hexagonal Ti2AlN (space group P63/mmc, No. 194), Fe_i defect by optB86b-vdW on r²SCAN geometries (remark: not checked against measurements) → solution energy of Fe relative to bulk Fe 1.84 eV
OH-terminated amorphous InGaZnO4 (6.9 OH nm⁻²), band of the bend of OH bonded to Ga and In (the highest in wavenumber of 3 such; 2 modes per cell) at the reacting site after the step O-H* + MoO2Cl2 → O-MoO2Cl* + HCl, cell area 1.2 nm² by rev-vdW-DF2 (remark: such values missed their lab check in r2SCAN+rVV10; one small patch, and a learned potential made the glass; the product may have lower forms) → intensity-weighted band centre (harmonic) 1087 1/cm
α-cristobalite SiO2(101) with single silanols (one OH per surface Si) at 4.9 per nm², reaction O-H* + AlCl3 → O-AlCl2* + HCl (first ligand exchange), 1.63 nm² surface cell by RPBE//r²SCAN+rVV10 (remark: r2SCAN+rVV10 missed its lab check on barriers; a lower path may exist) → Ea, largest rise from a local minimum to a saddle point 0.80 eV, relative energy of the transition state (zero = separated reactants) -0.05 eV, reverse reaction barrier, largest minimum-to-saddle-point rise 0.53 eV
rutile SnO2, Pd_Sn defect, charge -1, spin 1/2, about C2h symmetry, nucleus: Sn with 6 O at 1.99 to 2.08 Å, 3.72 Å from the atom with the most spin, mean of 2 alike by HSE06 → spin density integrated over the atom's Voronoi cell 0.003 electrons, spin-up minus spin-down s occupation in the atom's PAW sphere 0.001 electrons, Np↑ − Np↓ in the atom's PAW sphere 0.001 electrons, d contribution to the site's PAW-sphere spin magnetisation 0.002 electrons, f-orbital spin population in the atom's PAW sphere 0.001 electrons
CH3CHCH2* scission to CH2CHCH2* + H* on Si-terminated PtSi (011) (axis convention b < a < c) precovered by 12.7 Pt nm⁻², surface cell area 1.58 nm² by r²SCAN+rVV10//rev-vdW-DF2 (remark: the same calculation in rev-vdW-DF2 missed its lab check on clean surfaces' barriers; the layer has a lower arrangement that the search missed; the surface itself rearranges; counts from the reactant's rearranged layer; the layer is metastable) → apparent activation energy relative to the gas-phase reactant -0.86 eV
amorphous Ga-Zn oxide (Ga:Zn = 2:1), Ga atom (bonded to 4 O; 3.80 Å from the defect) at an O vacancy with one H 3.4 Å away (charge +1; as H on metal; the missing O was bonded to 2 Ga and 1 Zn; the metals nearest to the vacant site are Ga at 1.7 Å, Ga at 2.0 Å, Zn at 2.1 Å, Ga at 3.3 Å and Zn at 3.4 Å) by r²SCAN (remark: such values missed their lab check; a learned potential made the glass) → ⁷¹Ga C_Q 21.9 MHz, ηQ 0.71
4H-SiC (space group P63mc, No. 186), (B_C–Cl_C) defect complex, 4H polytype, charge +2, on the C site with 4 Si at 1.88 to 1.90 Å and the C site with 4 Si at 1.89 Å, atom: Cl with 4 Si at 2.25 to 2.33 Å, part of the defect by PBEsol ΔSCF on r²SCAN geometries (remark: such values missed their lab check, which had only other elements) → Cl 2p binding energy minus that of chlorine substituting for carbon in charge state +3 -0.38 eV
cubic W (space group Im-3m, No. 229), Ag randomly substituted for W, concentration of 6.0 per 100 host sites by GGA-PBEsol → g(EF), electronic density of states per atom at the Fermi level 0.48 states/(eV atom)
tetragonal CuAl2 (space group I4/mcm, No. 140), Ca_Cu defect by r²SCAN (remark: not checked against measurements) → dissolution energy of Ca with elemental bulk Ca and Cu as reference states 3.28 eV
amorphous InZnO_x (In/Zn = 1/1), O atom (bonded to 2 In and 2 Zn at 1.91 to 2.42 Å), undefected host, quenched structure no. 7 by r²SCAN (remark: such values missed their lab check; a learned potential made the glass) → NQCC C_Q for ¹⁷O 2.55 MHz, ηQ 0.85
reaction Co(acac)2* → Co(CH3C(O)CHC(CH2)O)(acac)* + H* on Co/Si-terminated CoSi(100) precovered with 6.4 Cl per nm², 1.56 nm² cell, acac: acetylacetonate by harmonic transition-state theory on r²SCAN+rVV10//rev-vdW-DF2 (remark: the same calculation in rev-vdW-DF2 missed its lab check on clean surfaces' barriers; the energy of spin polarization is rev-vdW-DF2's; the slab's lower magnetic state isn't used; may be too fast, as any rise to the separated fragments isn't counted; may be off by tenths of an eV, from the treatment of spin; may be bound too weakly, as this method favours another spin) → log₁₀ of the forward rate constant kf (s⁻¹) at 200 °C -1.4, log₁₀ of the forward rate constant kf (s⁻¹) at 300 °C 0.8, log₁₀ of the forward rate constant kf (s⁻¹) at 400 °C 2.4
hydroxylated m-HfO2(-111) with 2.3 terminal OH, 2.3 bridging OH and 2.3 H2O per nm², surface Hf atom (bonded to 6 O, and to N of the adsorbate; 1.9 Å below the adsorbate-free surface's top heavy atom) beside reacted Hf(NMe2)4 (split into C6H19HfN3 (with H from the slab, on Hf and O) and C2H7N (with H from the slab, with no bond to the surface)), θ = 0.76 nm⁻² by PBEsol ΔSCF on r²SCAN+rVV10 geometries (remark: its lab check passed, but had no case like this; its calibration, in a metal, may not carry over; other products may be lower; less sure for a transition metal in a compound) → Hf 4f7/2 binding energy (referenced to the vacuum level of the adsorbate-free surface, calibrated to one measured line) 20.43 eV